Pt5Al3 (space group Pbam), +2.4% biaxial strain in the (001) plane | MEAM (force field) | strain energy per atom 12.44 meV per atom | ⟨σ$_{∥}$⟩ (tension positive) 5.305 GPa